PET-OMat-S (machine-learned potential) predicts that Fe4Al3Ge in P4/mmm has a c44 of 113.1 GPa, a ν (Hill average) of 0.279, an isotropic aggregate VP of 6.534 km s⁻¹, an isotropic aggregate VS of 3.617 km s⁻¹ and a ΘD (elastic) of 525.9 K.
PET-OMat-S (machine-learned potential) gives TaIr2In in P4/mmm a c44 of 68.83 GPa and a ν (Hill average) of 0.400.
GGA-PBEsol gives In2GaPSb2 in I-4m2 a c44 of 34.45 GPa, a ν (Hill average) of 0.281, an empirically estimated Vickers hardness of 4.038 GPa, an isotropic aggregate VP of 4.028 km s⁻¹, an isotropic aggregate VS of 2.224 km s⁻¹ and a ΘD (elastic) of 239.1 K.
vdW-DF2 gives MnNiF6 in R-3 a c44 of 53.29 GPa, a highest spin magnetic moment among all atomic sites of 2.761 μ_B, a ν (Hill average) of 0.164, an isotropic aggregate VP of 4.758 km s⁻¹, an isotropic aggregate VS of 3.015 km s⁻¹ and a ΘD (elastic) of 430.8 K.
MACE-MPA-0 (machine-learned potential) gives CGe8Si3 in P3m1 a c44 of 35.80 GPa, a ν (Hill average) of 0.274, an empirically estimated Vickers hardness of 6.071 GPa, an isotropic aggregate VP of 5.341 km s⁻¹, an isotropic aggregate VS of 2.982 km s⁻¹ and a ΘD (elastic) of 359.8 K.
MACE-MPA-0 (machine-learned potential) gives CaIn2Bi2 in P6_3/mmc a c44 of 15.31 GPa, a ν (Hill average) of 0.306, an isotropic aggregate VP of 2.742 km s⁻¹, an isotropic aggregate VS of 1.451 km s⁻¹ and a ΘD (elastic) of 147.0 K.
r2SCAN meta-GGA gives Cs3TaSeTe3 in R3m a c44 of 4.87 GPa.
WC predicts that fluorite-type CoSi2 in Fm-3m has a c44 of 92.21 GPa, a ν (Hill average) of 0.334, an isotropic aggregate VP of 7.541 km s⁻¹, an isotropic aggregate VS of 3.764 km s⁻¹ and a ΘD (elastic) of 541.1 K. When CoSi2 (Fm-3m) is measured, the C44 is 84 GPa (single crystal, 298 K, ultrasonic) and the Debye temperature is 520 K (calorimetric, low-temperature specific heat).